Simulation summary

MgScCu4 [No. 216] was studied in LAK, where its density of states within about 0.2 eV of the Fermi level equals 0.480 states/eV per atom.

Within HISS, Y4Sn2N [No. 139] is found to have a density of states within about 0.2 eV of the Fermi level of 0.710 states/eV per atom.

PtInF6 [C2/m] was studied in DFT-HSE06 (remark: doubtful: the average over energy may be far from the value at the Fermi level itself, and can even change the other way), where its density of states within about 0.2 eV of the Fermi level equals 0.532 states/eV per atom.

CuZnGa [P-62m] was studied in r2SCAN-L, where its density of states within about 0.2 eV of the Fermi level equals 0.215 states/eV per atom.